Computed values

compound, functional, remark, result
Bi(01-12) deposited on 1T'-MoTe₂(001), r2SCAN+rVV10, -, work of separation 0.43 J/m²; shortest distance across 3.48 Å; contact potential -0.66 eV
Ir₂P(110) deposited on SnO₂(110), r2SCAN+rVV10, this method failed a lab check: work of separation, work of separation 1.44 J/m²